Simulation summary

Task: estimate the MACE-MPA-0 (machine-learned potential) result for Mg3P4Y2 (space group P-43m).
Answer: lowest zone-centre optic mode frequency (negative when imaginary) 94.95 cm-1

Q: What does DFT-PBE give for Pd7Ge2Si2 (space group P3m1) (on the lattice of Ni7Ge2Si2)?
A: The near-Fermi-level density of states (DOS, window half-width ≈ 0.4 eV) is 0.327 states/eV per atom.